Computed values

* Ca₃SbBr₃ [Pm-3m, #221]: r2SCAN+rVV10 calculated E_g 1.94 eV